According to r2SCAN+rVV10, Tl2CeU2S6 [No. 12] has a main component Vzz of the EFG tensor at Tl of -5.78 ×10²¹ V/m² and an EFG asymmetry parameter η at the Tl site of 0.02.

According to r2SCAN, Sc6AgTe2 [Pnma] has a main component Vzz of the EFG tensor at Ag of 9.49 ×10²¹ V/m² and an EFG asymmetry parameter η at the Ag site of 0.54.

At the r2SCAN level, La2Pt3AuGa4 [No. 115] shows a main component Vzz of the EFG tensor at La of 5.52 ×10²¹ V/m², an EFG asymmetry parameter η at the La site of 0.18, a magnitude of the La quadrupole coupling constant of 27.5 MHz and a highest nuclear quadrupole resonance frequency of lanthanum of 5.88 MHz.

At the r2SCAN level, Ca2YBiO6 [No. 148] shows a main component Vzz of the EFG tensor at Bi of -8.08 ×10²¹ V/m², an EFG asymmetry parameter η at the Bi site of 0.00, a magnitude of the Bi quadrupole coupling constant of 82.4 MHz, a highest nuclear quadrupole resonance frequency of bismuth of 13.7 MHz, a main component Vzz of the EFG tensor at O of 8.47 ×10²¹ V/m² and an EFG asymmetry parameter η at the O site of 0.21.

According to r2SCAN, PbGdAgS3 [No. 12] has a main component Vzz of the EFG tensor at Ag of -5.99 ×10²¹ V/m², an EFG asymmetry parameter η at the Ag site of 0.10, a main component Vzz of the EFG tensor at Pb of 12.8 ×10²¹ V/m², an EFG asymmetry parameter η at the Pb site of 0.09, a main component Vzz of the EFG tensor at Gd of 1.89 ×10²¹ V/m² and an EFG asymmetry parameter η at the Gd site of 0.28.

At the r2SCAN level, Li4InRh3O8 [No. 166] shows a main component Vzz of the EFG tensor at In of 4.17 ×10²¹ V/m², an EFG asymmetry parameter η at the In site of 0.00, a magnitude of the In quadrupole coupling constant of 77.9 MHz, a highest nuclear quadrupole resonance frequency of indium of 13.0 MHz, a main component Vzz of the EFG tensor at Rh of 2.49 ×10²¹ V/m² and an EFG asymmetry parameter η at the Rh site of 0.51.

According to r2SCAN+rVV10, CrNb2S6 [C2/m] has a main component Vzz of the EFG tensor at Cr of -2.80 ×10²¹ V/m², an EFG asymmetry parameter η at the Cr site of 0.86, a magnitude of the Cr quadrupole coupling constant of 10.2 MHz, a highest nuclear quadrupole resonance frequency of chromium of 5.67 MHz, a main component Vzz of the EFG tensor at Nb of -6.11 ×10²¹ V/m² and an EFG asymmetry parameter η at the Nb site of 0.23.

According to r2SCAN, Pd4Al3Ge [R3] has a main component Vzz of the EFG tensor at Al of -1.64 ×10²¹ V/m², an EFG asymmetry parameter η at the Al site of 0.31, a magnitude of the Al quadrupole coupling constant of 5.82 MHz, a highest nuclear quadrupole resonance frequency of aluminum of 1.72 MHz, a main component Vzz of the EFG tensor at Ge of -5.43 ×10²¹ V/m² and an EFG asymmetry parameter η at the Ge site of 0.00.

According to r2SCAN+rVV10, BiBr2F [Immm] has a main component Vzz of the EFG tensor at Bi of 35.7 ×10²¹ V/m², an EFG asymmetry parameter η at the Bi site of 0.17, a magnitude of the Bi quadrupole coupling constant of 364 MHz, a highest nuclear quadrupole resonance frequency of bismuth of 60.5 MHz, a main component Vzz of the EFG tensor at Br of -22.2 ×10²¹ V/m² and an EFG asymmetry parameter η at the Br site of 0.13.

According to r2SCAN+U, LaU2O7 [P21/m] has a main component Vzz of the EFG tensor at La of -3.28 ×10²¹ V/m², an EFG asymmetry parameter η at the La site of 0.18, a magnitude of the La quadrupole coupling constant of 16.3 MHz and a highest nuclear quadrupole resonance frequency of lanthanum of 3.49 MHz.

According to r2SCAN, BiMnS2Cl [No. 62] has a main component Vzz of the EFG tensor at Bi of -29.1 ×10²¹ V/m², an EFG asymmetry parameter η at the Bi site of 0.21, a magnitude of the Bi quadrupole coupling constant of 297 MHz, a highest nuclear quadrupole resonance frequency of bismuth of 49.4 MHz, a main component Vzz of the EFG tensor at Mn of -3.05 ×10²¹ V/m² and an EFG asymmetry parameter η at the Mn site of 0.51.

At the r2SCAN level, Hf5NbIn2 [No. 139] shows a main component Vzz of the EFG tensor at Nb of -7.98 ×10²¹ V/m², an EFG asymmetry parameter η at the Nb site of 0.00, a magnitude of the Nb quadrupole coupling constant of 61.7 MHz, a highest nuclear quadrupole resonance frequency of niobium of 10.3 MHz, a main component Vzz of the EFG tensor at In of -12.7 ×10²¹ V/m² and an EFG asymmetry parameter η at the In site of 0.00.

According to r2SCAN, MoO(P2O7) [No. 14] has a main component Vzz of the EFG tensor at Mo of -6.72 ×10²¹ V/m², an EFG asymmetry parameter η at the Mo site of 0.35, a magnitude of the Mo quadrupole coupling constant of 3.57 MHz and a highest nuclear quadrupole resonance frequency of molybdenum of 1.05 MHz.

According to r2SCAN, WMo2Cr [No. 123] has a main component Vzz of the EFG tensor at Cr of -0.89 ×10²¹ V/m², an EFG asymmetry parameter η at the Cr site of 0.00, a magnitude of the Cr quadrupole coupling constant of 3.24 MHz and a highest nuclear quadrupole resonance frequency of chromium of 1.62 MHz.

According to r2SCAN+rVV10, MnHf3Te8 [No. 166] has a main component Vzz of the EFG tensor at Mn of -1.65 ×10²¹ V/m², an EFG asymmetry parameter η at the Mn site of 0.00, a magnitude of the Mn quadrupole coupling constant of 13.2 MHz, a highest nuclear quadrupole resonance frequency of manganese of 3.95 MHz, a main component Vzz of the EFG tensor at Hf of -9.34 ×10²¹ V/m² and an EFG asymmetry parameter η at the Hf site of 0.38.

According to r2SCAN, Sr2Ag2Al [No. 43] has a main component Vzz of the EFG tensor at Sr of 3.48 ×10²¹ V/m², an EFG asymmetry parameter η at the Sr site of 0.92, a magnitude of the Sr quadrupole coupling constant of 25.6 MHz, a highest nuclear quadrupole resonance frequency of strontium of 3.96 MHz, a main component Vzz of the EFG tensor at Ag of -10.1 ×10²¹ V/m² and an EFG asymmetry parameter η at the Ag site of 0.84.

According to r2SCAN, Sc3Zn [No. 194] has a main component Vzz of the EFG tensor at Sc of 0.56 ×10²¹ V/m², an EFG asymmetry parameter η at the Sc site of 0.81, a magnitude of the Sc quadrupole coupling constant of 2.96 MHz, a highest nuclear quadrupole resonance frequency of scandium of 0.589 MHz, a main component Vzz of the EFG tensor at Zn of 0.09 ×10²¹ V/m² and an EFG asymmetry parameter η at the Zn site of 0.97.

At the r2SCAN+rVV10 level, KLiSnBr6 [No. 163] shows a main component Vzz of the EFG tensor at K of -0.70 ×10²¹ V/m², an EFG asymmetry parameter η at the K site of 0.00, a magnitude of the K quadrupole coupling constant of 1.02 MHz, a highest nuclear quadrupole resonance frequency of potassium of 0.508 MHz, a main component Vzz of the EFG tensor at Li of 0.008 ×10²¹ V/m² and an EFG asymmetry parameter η at the Li site of 0.00.

According to r2SCAN+rVV10, CdAl2I8 [No. 12] has a main component Vzz of the EFG tensor at Cd of 3.50 ×10²¹ V/m², an EFG asymmetry parameter η at the Cd site of 0.15, a main component Vzz of the EFG tensor at Al of -1.01 ×10²¹ V/m², an EFG asymmetry parameter η at the Al site of 0.71, a magnitude of the Al quadrupole coupling constant of 3.57 MHz and a highest nuclear quadrupole resonance frequency of aluminum of 0.991 MHz.

At the r2SCAN level, EuZrSi3O9 [No. 188] shows a main component Vzz of the EFG tensor at Eu of 14.5 ×10²¹ V/m², an EFG asymmetry parameter η at the Eu site of 0.00, a magnitude of the Eu quadrupole coupling constant of 318 MHz, a highest nuclear quadrupole resonance frequency of europium of 95.3 MHz, a main component Vzz of the EFG tensor at Zr of 0.77 ×10²¹ V/m² and an EFG asymmetry parameter η at the Zr site of 0.00.

At the r2SCAN+rVV10 level, CsHg2VCl8 [No. 2] shows a main component Vzz of the EFG tensor at Cs of -6.39 ×10²¹ V/m², an EFG asymmetry parameter η at the Cs site of 0.50, a magnitude of the Cs quadrupole coupling constant of 0.530 MHz, a highest nuclear quadrupole resonance frequency of cesium of 0.111 MHz, a main component Vzz of the EFG tensor at V of -7.11 ×10²¹ V/m² and an EFG asymmetry parameter η at the V site of 0.48.

According to r2SCAN+U, BiMnCr2O8 [Cmmm] has a main component Vzz of the EFG tensor at Bi of 27.9 ×10²¹ V/m², an EFG asymmetry parameter η at the Bi site of 0.51, a magnitude of the Bi quadrupole coupling constant of 284 MHz, a highest nuclear quadrupole resonance frequency of bismuth of 46.3 MHz, a main component Vzz of the EFG tensor at Mn of 1.11 ×10²¹ V/m² and an EFG asymmetry parameter η at the Mn site of 0.36.

At the r2SCAN+rVV10 level, AgInTeS [No. 9] shows a main component Vzz of the EFG tensor at Ag of 4.85 ×10²¹ V/m², an EFG asymmetry parameter η at the Ag site of 0.86, a main component Vzz of the EFG tensor at In of 0.79 ×10²¹ V/m², an EFG asymmetry parameter η at the In site of 0.88, a magnitude of the In quadrupole coupling constant of 14.8 MHz and a highest nuclear quadrupole resonance frequency of indium of 2.31 MHz.

At the r2SCAN+U level, Cs2ScV3F12 [No. 166] shows a main component Vzz of the EFG tensor at Cs of -0.42 ×10²¹ V/m², an EFG asymmetry parameter η at the Cs site of 0.00, a magnitude of the Cs quadrupole coupling constant of 0.034 MHz, a highest nuclear quadrupole resonance frequency of cesium of 0.007 MHz, a main component Vzz of the EFG tensor at Sc of 0.83 ×10²¹ V/m² and an EFG asymmetry parameter η at the Sc site of 0.00.

According to r2SCAN, La2Rh4Sn3 [No. 64] has a main component Vzz of the EFG tensor at La of -7.23 ×10²¹ V/m², an EFG asymmetry parameter η at the La site of 0.20, a magnitude of the La quadrupole coupling constant of 36.0 MHz and a highest nuclear quadrupole resonance frequency of lanthanum of 7.69 MHz.

According to r2SCAN, YPdBC [No. 129] has a main component Vzz of the EFG tensor at Y of -1.02 ×10²¹ V/m², an EFG asymmetry parameter η at the Y site of 0.00, a main component Vzz of the EFG tensor at Pd of 15.4 ×10²¹ V/m², an EFG asymmetry parameter η at the Pd site of 0.00, a magnitude of the Pd quadrupole coupling constant of 245 MHz and a highest nuclear quadrupole resonance frequency of palladium of 73.6 MHz.

According to r2SCAN+U, Tb2Cu(SO4)2(TeO3)2 [No. 2] has a main component Vzz of the EFG tensor at S of -1.83 ×10²¹ V/m², an EFG asymmetry parameter η at the S site of 0.95, a magnitude of the S quadrupole coupling constant of 3.06 MHz and a highest nuclear quadrupole resonance frequency of sulfur of 1.75 MHz.

According to r2SCAN, Ti4MoBi [No. 12] has a main component Vzz of the EFG tensor at Mo of 18.2 ×10²¹ V/m², an EFG asymmetry parameter η at the Mo site of 0.11, a magnitude of the Mo quadrupole coupling constant of 9.70 MHz, a highest nuclear quadrupole resonance frequency of molybdenum of 2.90 MHz, a main component Vzz of the EFG tensor at Bi of 17.8 ×10²¹ V/m² and an EFG asymmetry parameter η at the Bi site of 0.54.

At the r2SCAN level, SrAuIn4 [No. 51] shows a main component Vzz of the EFG tensor at Sr of 2.74 ×10²¹ V/m², an EFG asymmetry parameter η at the Sr site of 0.86, a magnitude of the Sr quadrupole coupling constant of 20.2 MHz and a highest nuclear quadrupole resonance frequency of strontium of 3.16 MHz.

According to r2SCAN+U+rVV10, C2H9MnNO7P2 [No. 9] has a main component Vzz of the EFG tensor at N of -3.03 ×10²¹ V/m², an EFG asymmetry parameter η at the N site of 0.85, a magnitude of the N quadrupole coupling constant of 1.50 MHz, a highest nuclear quadrupole resonance frequency of nitrogen of 1.44 MHz, a main component Vzz of the EFG tensor at Mn of -2.66 ×10²¹ V/m² and an EFG asymmetry parameter η at the Mn site of 0.73.

According to r2SCAN, Cu3ScO6 [No. 65] has a main component Vzz of the EFG tensor at Sc of 6.12 ×10²¹ V/m², an EFG asymmetry parameter η at the Sc site of 0.20, a magnitude of the Sc quadrupole coupling constant of 32.5 MHz and a highest nuclear quadrupole resonance frequency of scandium of 6.94 MHz.

At the r2SCAN level, CaCu5 [No. 155] shows a main component Vzz of the EFG tensor at Ca of 0.53 ×10²¹ V/m², an EFG asymmetry parameter η at the Ca site of 0.00, a magnitude of the Ca quadrupole coupling constant of 0.518 MHz and a highest nuclear quadrupole resonance frequency of calcium of 0.111 MHz.